Calculated properties

With PBE, we obtain for a sheet of SnZr2S6 a conduction band minimum below the vacuum level of 5.94 eV.